DFT results

compound  space group  case  functional  remark  result
zinc-blende GaAs  F-43m  Cu on Ga's site next to Se on As's site, in its lowest form at each charge  hybrid DFT (HSE06)  -  CTL (0/-1) referenced to the valence band edge, cell volume changed hydrostatically by -1.5% 0.242 eV; CTL (0/-1) referenced to the valence band edge, cell volume changed hydrostatically by +1.5% 0.246 eV; (0/-1) transition level above the valence band maximum under -2% biaxial (001) in-plane strain, for the lowest-energy orientation 0.234 eV; (0/-1) transition level above the valence band maximum under +2% biaxial (001) in-plane strain, for the lowest-energy orientation 0.179 eV; thermodynamic transition level (0/-1) relative to the valence band maximum, uniaxial stress along [110] giving -1% strain, energetically preferred orientation 0.232 eV; thermodynamic transition level (0/-1) relative to the valence band maximum, uniaxial stress along [110] giving +1% strain, energetically preferred orientation 0.236 eV
hydroxylated α-cristobalite SiO$_2$(101) (single silanols, 4.9 OH/nm²)  -  O atom (in a molecule with no bond to the surface; bonded to C and Si; accepting an H bond from O; one of 2 alike) of intact adsorbed SiHMe(OEt)2, coverage 0.61 per nm²  PBEsol ΔSCF on r2SCAN+rVV10 geometries  not checked against measurements  core-level O 1s binding-energy shift (relative to O bonded to C and Si in gaseous SiHMe(OEt)2) 0.54 eV
hexagonal La$_2$O$_3$  -  Zn$_\text{La}$ center, charge +2, spin 3/2, about C3v symmetry, nucleus: Zn with 4 O at 2.00 to 2.06 Å, part of the defect, 3.36 Å from the atom with the most spin  hybrid DFT (HSE06)  a lower, rearranged state exists; the ground state is unsure  ⁶⁷Zn electric quadrupole coupling e²qQ/h 19.9 MHz; η 0.00; local spin population from Voronoi analysis -0.008 electrons; s contribution to the site's PAW-sphere spin magnetisation -0.002 electrons; PAW-sphere p spin population of the atom -0.003 electrons; d-orbital spin population in the atom's PAW sphere 0.001 electrons
N on O's site in amorphous In-Ga-Zn oxide (In:Ga:Zn = 1:2:1)  -  at an O site originally bonded to Ga at 1.82 Å, Ga at 1.87 Å, In at 2.08 Å, Fermi level at the conduction band minimum, against ½N2 and ½O2  hybrid DFT (HSE06)  a learned potential made the glass; not checked against measurements, and a related check on crystals missed; one site in one model; includes a lasting rearrangement of the glass  energy of formation for charge state +1 5.91 eV
HfZrO4  Pc  Mg on Hf's site next to Ta on Hf's site, polar orthorhombic phase, Hf and Zr in alternate (001) planes, charge 0, spin 1/2, about C1 symmetry, nucleus: Hf with 7 O at 2.02 to 2.27 Å, 2.27 Å from the atom with the most spin  r2SCAN on HSE06 geometries  the isotropic part lacks core polarization  isotropic hyperfine coupling constant of ¹⁷⁷Hf -15.7 MHz; dipolar ¹⁷⁷Hf hyperfine coupling constant T (A∥ = a$_{iso}$ + 2T) -0.80 MHz
Zn in place of Al at the 180° domain wall on (10-10) in wurtzite AlN  -  the zigzag inversion boundary IDB*, charge -1, one defect per 185 Å² of wall, wall moving held flat  PBEsol on r2SCAN+rVV10 geometries  not checked against measurements; uncorrected for its images' field, which can attract the wall  barrier to the wall stepping through the defect in the more favourable direction 5.226 eV; barrier to the wall stepping through the defect in the less favourable direction 5.441 eV; overall migration barrier of the domain wall past the defect in the easier direction 5.676 eV; overall energy barrier for the domain wall to pass the defect, harder direction 5.700 eV
reaction of H$_3$PO$_4$ with SiF$_3$–OSi(OH)$_3$ (model compound for SiO$_2$) that cleaves the Si–O linkage in aqueous solution  -  no further explicit waters, etchant at 1 mol/L, associative path  ωB97M-V/SMD//B3LYP-D4  this method missed its lab check  gas-phase electronic term ΔE‡_gas of the Gibbs energy of activation at 25 °C -17.4 kJ mol⁻¹; continuum solvation contribution to the Gibbs energy of activation at 25 °C 11.4 kJ mol⁻¹; ΔZPE‡ at 25 °C 7.9 kJ mol⁻¹; thermal enthalpy contribution to the Gibbs free energy of activation at 25 °C -1.7 kJ mol⁻¹; ΔG‡ − ΔH‡ at 25 °C (entropic term, −TΔS‡) 56.0 kJ mol⁻¹
uncovered (110) surface of TiO$_2$ with the rutile structure  -  ordered monolayer of the amine C18H39N (R-NH2 → RNH2*, R = octadecyl), 3.49 molecules per nm², 2 per cell  BEEF-vdW on rev-vdW-DF2 geometries  not checked against measurements; sensitive to the slab's thickness  grafting energy per molecule from the vapour onto the ungrafted surface (favourable when negative) -1.83 eV